Calculated properties

rev-vdW-DF2 predicts that the dissociation of SiCl2N(C(CH3)(NCH3))(CH3)* into Me-amd* and SiCl2* on Ni/Si-terminated NiSi(111) (Me-amd: N,N'-dimethylacetamidinate) (remark: not checked against measurements) has a reaction energy at infinite separation of the adsorbed species of -0.17 eV.
r2SCAN+rVV10 gives the reaction SiCl2(g) + Cl* → SiCl3* (insertion in a surface bond) at a surface Si atom on Si(001)-(2×1)-Cl surface with the in-plane lattice strained +1.5% from its unstrained value (2.44 nm² cell) a ZPE correction to the activation barrier, relative to the adsorbed state of 0.00 eV, a zero-point energy correction to the transition-state energy relative to the separated reactants of 0.02 eV, a ΔZPE_ads before reaction of 0.01 eV and a zero-point energy correction to the reaction energy from the separated reactants to the product of 0.07 eV.
PBEsol on r2SCAN+rVV10 geometries predicts that SrTiO3 in its perovskite form ((111) film at +2% biaxial strain, space group Cc, pseudocubic axes a ≤ b ≤ c) (remark: this method missed its lab check; functionals give different space groups) has an optical relative permittivity parallel to a of 5.88, an ion-clamped dielectric constant along b of 5.98 and an ε_∞ (E ∥ c) of 6.00.
scalar-relativistic CCSD(T) gives a single gas-phase pair of neutral Sn atoms (lowest electronic state found, head-on collision, by centre-of-mass energy) (remark: not checked against measurements) a distance of closest approach at 1 eV of 2.061 Å, a distance of closest approach at 3 eV of 1.948 Å, a distance of closest approach at 10 eV of 1.745 Å, a distance of closest approach at 30 eV of 1.508 Å, a distance of closest approach at 100 eV of 1.234 Å and a distance of closest approach at 300 eV of 0.993 Å.